| Formula | Symmetry | System | Theory | Remark | Result |
|---|---|---|---|---|---|
| perovskite CoTmO3 | - | - | r2SCAN+rVV10 | - | formation energy -2.74 eV/atom |
| Ag2BiSbSe4 | I-4m2 | - | HSE06 with spin-orbit coupling | - | narrowing of HSE06's band gap by spin-orbit coupling 0.00 eV |
| moissanite-6H (SiC) | - | point defect Ta(Si) | the study of a defect in HSE06 (with r2SCAN's lattice and size correction) | - | defect's donor level by HSE06, below the conduction-band bottom 0.34 eV; defect's deepest level by HSE06, from the nearer band edge 0.34 eV |
| HoTaN2 | P63/mmc | - | DFT-r2SCAN | - | density 13.03 g/cm³; energy above competing phases -2 meV/atom; states at Fermi level 0.02 per eV per atom |
| rhombohedral InPrTe2 | R-3m, rhombohedral | - | DFT-HSE06 | 4f levels left out | calculated band gap 0.14 eV |
| rhombohedral Mg2Cu3SbO6 | R-3c, rhombohedral | - | DFT-HSE06 | - | calculated band gap 2.53 eV |
| Sb2S | P21/m | - | r2SCAN+rVV10 | - | volume 31.8 Å³/atom |
| orthorhombic CuLaBaTe3 (1 3 0) surface | Cmcm, orthorhombic | - | r2SCAN+rVV10 | - | surface energy 0.48 J/m2 |
| AlVO3 | R3c | - | r2SCAN+U | - | formation energy -2.92 eV/atom |
| tetragonal Nb2TaO6 | P4_2/mnm, tetragonal | - | DFT-HSE06 | - | magnetic moment 0.11 μB/atom |
| orthorhombic Hf4ScN6 (0 0 1) surface | Cmcm, orthorhombic | - | the study of adsorption in HSE06 (starting from r2SCAN's structures) | - | adsorption energy of CO by HSE06 -1.396 eV |
| monoclinic AsS2 | P2_1, monoclinic | point defect Si(As) | r2SCAN+rVV10, against HSE06's band edges | - | defect's donor level, below the conduction-band bottom 1.14 eV; defect's acceptor level, above the valence-band top 0.92 eV; defect's deepest level, from the nearer band edge 0.92 eV |
| monoclinic Ba6Na2Si4O15 | P2_1/c, monoclinic | - | a search for hops corrected in HSE06 (with a learned potential, which alone relaxed some or all structures) | - | migration barrier for interstitial H in all three directions, by HSE06 0.876 eV |
| orthorhombic WTmC2 (1 0 2) surface | Pnma, orthorhombic | - | DFT-r2SCAN | - | surface energy 2.03 J/m2 |
| trigonal Ga2Mg2S5 | P-3m1, trigonal | - | r2SCAN+rVV10 | - | formation energy -1.22 eV/atom |
| Fe2Co2Al | I4/mmm | (110) surface | DFT-r2SCAN | on (110), O next to Fe, H to Co | barrier to splitting gaseous H2O in r2SCAN 0.18 eV; barrier to splitting adsorbed H2O in r2SCAN 0.64 eV; transition-state energy for splitting H2O in r2SCAN 0.184 eV |
| orthorhombic W3Sc2Ge4 | Pnma, orthorhombic | - | DFT-r2SCAN | - | magnetic moment 0.00 μB/atom |
| tetragonal Ga2SiS | I-42d, tetragonal | - | DFT-r2SCAN | - | volume 21.5 Å³/atom |
| orthorhombic Cd2PdLa (0 1 0) surface | Cmcm, orthorhombic | - | DFT-r2SCAN | - | work function 2.99 eV |
| hexagonal Al3Ni2Gd | P6/mmm, hexagonal | - | DFT-r2SCAN | - | shear modulus 75 GPa; Young's modulus 186 GPa |
| monoclinic Ta4Bi5NaO18 (0 1 0) surface | Cm, monoclinic | - | DFT-r2SCAN | - | surface energy 0.85 J/m2 |
| Be32AsSe31 | P-43m | - | DFT-r2SCAN | - | density 4.23 g/cm³; energy above competing phases 22 meV/atom; cohesive energy 4.07 eV/atom; states at Fermi level 0.20 per eV per atom |
| cubic SnHg3Ca (2 1 1) surface | Pm-3m, cubic | - | DFT-r2SCAN | - | surface energy 0.44 J/m2 |
| K3BiSe3 | P213 | neutral Bi vacancy, Bi-rich | r2SCAN+rVV10 | - | formation energy 2.70 eV |